NiIrGe (Pnma); DFT (r2SCAN); energy of formation -0.19 eV per atom
Hf$_{4}$NiPd (P4/mcc); DFT (r2SCAN); interband ε2 (3 eV) 13; interband ε2 (5 eV) 7.1
NpBrCl$_{4}$ (P-1); r²SCAN+rVV10; energy of formation -1.72 eV per atom
AcZnSnH (P3m1); r²SCAN+SOC; valence spin splitting 5 meV; valence spin splitting coefficient α 0.27 eV Å; conduction spin splitting 7 meV; conduction spin splitting coefficient α 0.43 eV Å
Sr$_{3}$Mg$_{3}$Al$_{8}$ (Immm); DFT (r2SCAN); absorption of a small sphere in water (400 to 700 nm) 11 μm²/μm³; absorption of a small sphere in water (700 to 1350 nm) 4.2 μm²/μm³
Zr$_{6}$CrIn$_{2}$ (P-62m); DFT (r2SCAN); quadrupole coupling size (In) 323 MHz; highest NQR line (In) 53.8 MHz
Pd$_{5}$Cu$_{2}$Zn$_{2}$ (Cm); DFT (r2SCAN); interband ε2 (0.5 eV) 69; interband ε2 (0.75 eV) 54; interband ε2 (1 eV) 45; interband ε2 (1.25 eV) 32; interband ε2 (1.5 eV) 24; interband ε2 (2 eV) 17
LaPdGa$_{3}$ (I4mm); DFT (r2SCAN); energy of formation -0.80 eV per atom